According to OFR2, InAlN₂ [#164] has an effective mass of electrons of 0.18 m₀. According to SCAN+rVV10, Al2ZrO5 [Cmcm] has an effective mass of electrons of 1.49 m₀. According to PBEsol, BaHfS₄ [#15] (remark: doubtful: two programs disagree under PBEsol) has an effective mass of electrons of 2.20 m₀. According to MS2, SrGaSiH [P3m1] has an effective mass of electrons of 0.28 m₀. According to PBEsol, Ba₂AuO₂I [#166] has an effective mass of electrons of 0.59 m₀. According to r²SCAN+D3(BJ), trippkeite copper(II) metaarsenite (+0.75% biaxial strain in the (110) plane) (remark: doubtful) has an effective mass of electrons of 2.96 m₀. According to SOGGA11, C₁₄H₂₂CuN₄ [#2] (at 1 GPa) (remark: doubtful) has an effective mass of electrons of 7.39 m₀. At the r2SCAN level, Cs₂MgPb [#63] shows an effective mass of electrons of 0.14 m₀. At the r²SCAN+D3(BJ) level, C₂H₂Cl₄ [#14] (remark: doubtful) shows an effective mass of electrons of 6.57 m₀. According to r2SCAN, InAl₃As₂P₂ [#156] has an effective mass of electrons of 0.38 m₀. According to r2SCAN, CsK₅As₂ [#156] has an effective mass of electrons of 0.16 m₀. According to r²SCAN+D3(BJ), bromine (Br) [#57] (remark: doubtful) has an effective mass of electrons of 2.25 m₀.